Calculated properties

compound  space group  case  functional  remark  result
ScInMn2O6  #146  germanium substitutional on indium, substitution level 1/4  r²SCAN+rVV10  -  substitution energy E_sub 0.80 eV
Y2PdGa2 (010) surface  #12  4.3 Å thin film  HSE06  -  E_vac − EF 3.45 eV
L21 MnFe2Si  -  tin substitutional on manganese, substitution level 1/8  HLE17  -  DOS within ~0.4 eV of EF 0.962 states/eV per atom; spin polarisation near the Fermi level -52.30 %; net μ_spin per cell 51.42 μB; largest local spin magnetic moment μ_spin 3.163 μB
K2AuAgO4 (010) surface  #38  8.6 Å thin film  LDA  doubtful: it includes the strain energy of another functional's geometry  specific surface energy 0.30 J/m2
SrCuO2  Cmcm  -  optB86b-vdW+U  -  DOS within ~0.4 eV of EF 0.163 states/eV per atom
YNbSi (100) surface  #129  7.9 Å thin film  GGA-PBEsol  -  E_vac − EF 3.62 eV
BaYAgTe3  #63  bismuth substitutional on tellurium (3-fold site), substitution level 1/18  r²SCAN+D3(BJ)+SOC  doubtful: it includes the strain energy of another functional's geometry  substitution energy E_sub 2.12 eV
La9Ga4 (101) surface  #87  9.3 Å thin film  r²SCAN  -  calculated band gap Eg 0.00 eV